Computed values

SiH2I2 on Si-terminated CoSi2(111) with 5.4 Co atoms per nm² preadsorbed, surface cell area 1.12 nm² / RPBE//rev-vdW-DF2 (remark: the same calculation in rev-vdW-DF2 missed its lab check on clean surfaces; an adsorbed state may be short-lived; it may split as it lands) / adsorption energy (negative if bound) -1.62 eV
O-capped TiN(111), 1 ML O at next-layer N sites, H on one O in three, band of the symmetric Ti-O stretch of O bonded to three Ti (mixed with the symmetric Ti-O stretch of OH bonded to three Ti; the higher in wavenumber of 2 such; one mode per cell), cell area 0.9 nm² / rev-vdW-DF2 (remark: not checked against measurements; an idealized termination) / infrared intensity (per cell, field normal to the surface) 81 km/mol
Zn(C2H5)2* to Zn(C2H5)* + C2H5* conversion on an acac-precovered Mo(110) surface (2.3 acac per nm²), 1.75 nm² cell, acac: acetylacetonate / r2SCAN+rVV10//rev-vdW-DF2 (remark: the same calculation in rev-vdW-DF2 missed its lab check on clean surfaces' barriers; the layer has a lower arrangement that the search missed; the clean surface's cell may differ in width) / energy of the transition state less that on the clean surface, both relative to the gas 0.63 eV
Hf0.5Zr0.5O2 (polar orthorhombic Pca2₁) doped with Tb on 6.25% of the cation sublattice and charge-balanced by vacancies on 1.56% of O sites, σ = 0, one Hf15Zr15Tb2O63 SQS supercell, coherent polarization reversal with polar/spacer layer exchange / r2SCAN+rVV10 (remark: not checked against measurements) / switching barrier 48.5 meV per formula unit / energy of the reversed state relative to the start, with the dopants left in place 17.9 meV per formula unit / spontaneous polarization (half the charge switched along c) 48.6 μC/cm²
MgO, Ga-on-Mg substitution, spin-polarized, total moment 0 μB at charge state +1 and 1 μB at charge state 0 / HISS (remark: one charge is never the lowest (negative U); from an extrapolated curve; such barriers missed their lab check, and real ones can be far lower) / classical capture barrier from the configuration-coordinate curves (electron capture at charge +1) 0.11 eV / Marcus capture barrier (electron capture at charge +1) 0.12 eV
4H-SiC, defect pair of a S-on-C substitution and a native C interstitial, 4H polytype, charge +1, spin 1/2, on the hexagonal site of C, about C1 symmetry, nucleus: C with 4 Si at 1.86 to 1.89 Å, 2.69 Å from the atom with the most spin / HSE06 / isotropic ¹³C hyperfine coupling a 25.7 MHz / axial ¹³C hyperfine coupling b (A∥ = a + 2b) 2.95 MHz / net spin on the atom (in its Voronoi cell) 0.028 electrons / net s spin on the atom (in its PAW sphere) 0.004 electrons / net p spin on the atom (in its PAW sphere) 0.014 electrons
gas-phase reaction Rh(C2H5C5H4)(CO)2 + PH3 → Rh(PH2)(CO)2 + C2H5C5H5, EtCpH: 1-ethylcyclopentadiene / PBE0-D3(BJ)//ωB97X-D3(BJ) (remark: the same calculation in ωB97M-V missed its lab check on transition metals' reaction enthalpies) / reaction enthalpy at 298 K 133.1 kJ/mol
WC (P-6m2), Ta diffusion by exchange with a vacancy, W sublattice, paired with V_W, rich limits at the elemental references or the onset of spontaneous vacancy formation, other compounds not considered / r2SCAN (remark: this method missed its lab check; diffusion in real samples may be far faster) / activation energy of diffusion with equilibrium vacancies (W-rich) 10.18 eV / activation energy of diffusion with equilibrium vacancies (C-rich) 9.72 eV
amorphous multicomponent oxide with In, Ga and Zn cations in a mole ratio of 4:2:3, O atom (bonded to 3 In and 1 Zn; 3.40 Å from the defect) at an O vacancy holding one H (charge -1; as H on metal; the missing O was bonded to 2 In and 1 Ga; nearest metals In at 1.8 Å, In at 1.8 Å, Ga at 2.1 Å, In at 3.1 Å and Ga at 3.2 Å) / r2SCAN (remark: such values missed their lab check; a learned potential made the glass; it may ionize in a larger cell; metals trap two of the electrons, and in HSE06 such forms are almost never as stable as charge +1) / quadrupole coupling C_Q of ¹⁷O 2.65 MHz / field-gradient asymmetry η 0.35
tetragonal (P42/nmc) HfO2 co-doped with 3.12 at.% Mg and 6.25 at.% Nb (cation basis), zero stress, one Hf29Nb2MgO64 special quasirandom structure (SQS) / HSE06 (remark: not checked against measurements; the tetragonal cell is distorted, and is tetragonal only on average; the cell is held, and may deform if free) / mean optical permittivity 4.39
(101) surface of α-cristobalite SiO2 with 4.9 Q³ silanols per nm², reaction O-H* + SiMe2(OMe)2 → O-SiMe2(OMe)* + MeOH (first ligand exchange), 1.63 nm² supercell / r2SCAN+rVV10 (remark: this method missed its lab check on barriers; a higher saddle may lie on the way) / activation barrier (from the adsorbed state) 1.20 eV / transition-state energy (relative to the separated reactants) 0.22 eV / reverse barrier (from the adsorbed products) 1.38 eV
amorphous In-Zn mixed oxide with a molar In-to-Zn ratio of 1:2, O atom (bonded to 1 In and 3 Zn; 3.00 Å from the defect) at an O vacancy holding one H (charge +1; as H on metal; the missing O was bonded to 4 Zn; nearest metals Zn at 1.9 Å, Zn at 1.9 Å, Zn at 2.0 Å, Zn at 2.5 Å and Zn at 3.5 Å) / r2SCAN (remark: not checked against measurements; a learned potential made the glass; without the cell's charged background, about 0.2 eV higher per unit of positive charge; with the core hole its sign may differ) / initial-state O 1s binding-energy shift (relative to its element's mean in the defect-free film) 0.33 eV / initial-state O 1s binding-energy shift (relative to the same atom without the defect) 0.08 eV